DFT results

We ran DFT-PBEsol on BeZn2S3 (Imm2) and found that its mean atomic volume is 17.4 Å3/atom.

When triclinic LuMoO4Br (#2) (uniaxial ε_[001] = +1.6%, ε⊥ = 0) is calculated with DFT-r2SCAN, the strain energy is 1.654 meV per atom and the uniaxial tensile stress (negative in compression) is 1.897 GPa.

When α-TiPt (biaxial ε∥ = +2%, (001) plane) is calculated with DFT (LDA), the density of states within about 0.2 eV of the Fermi energy is 1.112 states/eV per atom and the average vF is 3.135 10⁵ m/s.

We ran r²SCAN+D3(BJ) on hexagonal NbPtMo2S8 (niobium platinum molybdenum sulfide) (#187) and found that its compression modulus is 53 GPa.